First-principles data

With HSE06 with spin-orbit coupling, we obtain for rhombohedral Tl<sub>3</sub>PbAl<sub>7</sub>S<sub>13</sub> (R3c, #161) a Rashba contribution to the spin texture at the conduction band edge (HSE06) of 0.00 %, a valley splitting at the valence band maximum (HSE06) of 0.000 meV and a difference between the minimum direct gap and the fundamental gap (HSE06+SOC) of 0.00 eV.
With HSE06 with spin-orbit coupling, we obtain for K3HgInTeS3 (P21/c) a Rashba contribution to the spin texture at the conduction band edge (HSE06) of 0.00 %, a valley splitting at the valence band maximum (HSE06) of 0.000 meV and a difference between the minimum direct gap and the fundamental gap (HSE06+SOC) of 0.00 eV.